Simulation summary

r2SCAN gives a Ga atom (bonded to 4 O; 3.51 Å from the defect) at interstitial H (charge +1; as a hydroxyl; nearest metals Ga at 2.4 Å, In at 2.5 Å, Ga at 2.6 Å, In at 2.7 Å and Ga at 2.8 Å) in amorphous indium gallium oxide with an atomic In:Ga ratio of 1:2 (remark: not checked against measurements; a learned potential made the glass; without the cell's charged background, about 0.2 eV higher per unit of positive charge; with the core hole its sign may differ) an initial-state Ga 1s core-level binding energy shift relative to the Ga average in the defect-free film of -0.02 eV and a ΔE_B(Ga 1s, initial state) with respect to the same site in the defect-free cell of 0.06 eV.
r2SCAN predicts that Si-site-doped SiGe (F-43m) with 3.7×10²⁰ Sn atoms per cm³ (1.56% of that sublattice) (ordered alloy, periodic array of neutral dopants, at the undoped r2SCAN lattice, no spin-orbit coupling) (remark: the same calculation in HSE06 missed its lab check) has a computed doping-induced band gap change between the host-like band edges of -0.017 eV.